First-principles data

Calculations on molybdenum interstitial in amorphous Ge2As3Se5 (for q = 0, averaged over cells with only the lowest-energy site of each counted) with PBEsol on r2SCAN geometries (remark: not checked against measurements; a learned potential made the glass; the guest binds to a flaw of the glass in some cells; this method may prefer other sites) yield a solution energy (against bulk Mo) of 0.17 eV and a solution energy (against a free Mo atom) of -6.95 eV.

With r2SCAN, we obtain for cubic Ni3Si (trinickel silicide) (space group Pm-3m) (Cu3Au-type (L1_2), tensile loading in the [100] direction, zero transverse and shear stresses) (remark: run without spin, though a magnetic state lies lower at the highest stress; past the first instability in r2SCAN) a distance between the Ni-Ni neighbours that the load stretches most (at 5% tensile strain) of 2.493 Å, a distance between the Ni-Ni neighbours that the load stretches most (at 7.5% tensile strain) of 2.518 Å, a distance between the Ni-Ni neighbours that the load stretches most (at 10% tensile strain) of 2.545 Å, a distance between the Ni-Ni neighbours that the load stretches most (at 12.5% tensile strain) of 2.572 Å, a distance between the Ni-Ni neighbours that the load stretches most (at 15% tensile strain) of 2.601 Å and a distance between the Ni-Ni neighbours that the load stretches most (at 17.5% tensile strain) of 2.631 Å.

Calculations on interstitial H near the interface of Al2O3 on As-terminated GaAs(001) (2.4 Å into the GaAs from interface 2, the lower As-terminated (001) face of GaAs against Al2O3, bonded to 1 As at charge +1, bonded to 1 Ga at charge -1) with HISS (remark: one site in one model; a metastable level in HSE06; its depth differs with its charge; the same calculation in HSE06 missed its lab check) yield a transition level above valence band of GaAs (0/-1) of 0.15 eV.

With HSE06 on r2SCAN geometries, we obtain for an O atom (bonded to 4 In; 3.65 Å from the defect) at interstitial H (charge +1; as a hydroxyl; nearest metals In at 2.5 Å, In at 2.5 Å, In at 2.8 Å, In at 3.0 Å and In at 3.1 Å) in amorphous ternary oxide containing indium and gallium in a mole ratio of 2 to 1 (remark: such values missed their lab check; a learned potential made the glass) a quadrupole coupling C_Q of ¹⁷O of 1.95 MHz.

With r2SCAN, we obtain for Zn_i diffusion in hexagonal TaN (tantalum(III) nitride) (space group P-62m) (remark: not checked against measurements) a migration barrier (along [001]) of 2.73 eV, a migration barrier (in all three dimensions) of 2.92 eV, an energy of the true interstitial above the lowest form, where it takes a host atom's site of 1.30 eV and a migration barrier as a true interstitial, never resting on a host atom's site of 1.43 eV.

With optB88-vdW//rev-vdW-DF2, we obtain for CH3I/Ni2Al3(10-11) (Al-terminated) (remark: the same calculation in rev-vdW-DF2 missed its lab check on binding energies) a harmonic free energy of adsorption at 10 Pa (200 °C) of 0.35 eV, a harmonic free energy of adsorption at 10 Pa (300 °C) of 0.56 eV and a harmonic free energy of adsorption at 10 Pa (400 °C) of 0.77 eV.

Calculations on an H interstitial near where Al2O3 meets the (110) face of In0.5Ga0.5As (0.1 Å into the In0.5Ga0.5As from interface 2, the lower (110) face of In0.5Ga0.5As against Al2O3, bonded to 1 As at charge +1, bonded to 1 Ga at charge -1) with HSE06 (remark: one site in one model; one charge is only metastable; its depth differs with its charge; this method missed its lab check) yield a transition level above valence band of amorphous Al2O3 (+1/-1) of 3.89 eV and a transition level below conduction band of amorphous Al2O3 (+1/-1) of 1.54 eV.

Calculations on Si2Cl6 on the (111) face of fluorinated bixbyite Y2O3 with 3.1 bridging F/nm² (molecularly adsorbed at 0.52 per nm²) with r2SCAN+rVV10 (remark: at best metastable, as a reacted form is lower in r2SCAN+rVV10) yield a deformation energy of the surface of 1.44 eV, a deformation energy of the adsorbate of 3.42 eV, an interaction energy of the deformed adsorbate and surface of -7.25 eV and a nonlocal dispersion term of the adsorption energy of -0.68 eV.